DFT results

According to r²SCAN+U, tetragonal AgCoF$_{5}$ (P4/m) has a formation energy of -1.7 eV/atom.